Within PBEsol, YCuZn2 (space group Fm-3m) (remark: doubtful: the cell and its end members may not have kept one structure) is found to have an alloy formation enthalpy from the Pm-3m parent compounds YZn and CuZn of 2.909 meV per atom.